formula	space group	system	method	remark	result
Rh$_7$Sn	#225	lead incorporated on the tin sublattice, 1 in 4	MS-PBEl	-	electronic density of states near the Fermi level (within about 0.4 eV) 1.019 states/eV per atom
VNbO$_4$	#15	neutral missing vanadium atom, 24-atom cell	LDA+U	-	total spin moment m$_s$ of the cell 3 μ_B; highest spin magnetic moment among all atomic sites 0.990 μ_B
Hf$_8$Al$_3$GaS$_2$	#1	-	r²SCAN	-	electronic density of states near the Fermi level (within about 0.4 eV) 0.492 states/eV per atom; E$_{mix}$ (ref. Hf$_4$Ga$_2$S and Hf$_4$Al$_2$S, both C2/m) 5.411 meV/atom
HgGa$_2$S$_2$Se$_2$	#5	neutral missing gallium atom (site 2 of 2), 35-atom cell, from the pure elements	GGA-PBEsol	-	energy of formation 3.53 eV
Sc$_2$TiSnN	#123	-	GGA-PBEsol	-	B$_0$ 130 GPa
ordered PtGe$_{0.5}$Sn$_{0.5}$	#59	(100) slab, 6.0 Å film	GGA-PBEsol	-	electron work function 4.68 eV
MnFe$_2$CoNi$_2$	#99	-	r²SCAN	-	magnetic moment 1.92 μB/atom
In$_4$GaAl$_3$P$_8$	#6	boron incorporated on the aluminum sublattice (site 3 of 3), 1 in 6	r²SCAN	-	a-axis lattice constant 6.896 angstrom; length of lattice vector b 3.982 angstrom; c-axis length 13.26 angstrom; ⟨d$_{NN}$⟩ (dopant site, 4-fold coordination) 2.143 angstrom; volumetric strain based on volume per atom -2.717 %
Co$_4$Pt$_3$Ni	#71	-	r²SCAN	-	electronic density of states near the Fermi level (within about 0.2 eV) 0.723 states/eV per atom; spin polarization near E$_F$ -70.05 %; highest spin magnetic moment among all atomic sites 2.109 μ_B
SrAg2Al2	I4/mmm	(100) surface, 8.7 Å film	SCAN+rVV10	doubtful: it includes the strain energy of another functional's geometry	specific surface energy 1.12 J m⁻²
α-cristobalite GeO2	P41212	(100) surface, 7.5 Å film	PBEsol+D3(BJ)	doubtful: it includes the strain energy of another functional's geometry	specific surface energy 0.33 J m⁻²
ordered Ba$_{0.5}$Sr$_{0.5}$Ge	#26	-	HSE	-	theoretical electronic band gap 0.00 eV